formula, symmetry, functional, result
Au3Cu2Ag, "C2/m, #12", PBEsol, mean distance from Ag to its 12 nearest neighbours 2.800 Å
Ag4Au2In, "Cm, #8", r²SCAN, mean distance from Ag to its 12 nearest neighbours 2.934 Å; mean distance from Au to its 12 nearest neighbours 2.940 Å
Au3CuAg2, "C2/m, #12", PBEsol, mean distance from Ag to its 12 nearest neighbours 2.835 Å
Cu6Ag2Ge, "Imm2, #44", r²SCAN, mean distance from Ag to its 12 nearest neighbours 2.703 Å